Calculated properties

(110)-oriented tetragonal MnNiN2 surface (space group I-42d), 6.0 Å film | HSEsol | density of states within about 0.2 eV of the Fermi energy 0.190 states/eV per atom
MoCu5 (space group P4/mmm), (110) surface, 5.4 Å film | HSE06 (remark: doubtful) | density of states within about 0.2 eV of the Fermi energy 0.479 states/eV per atom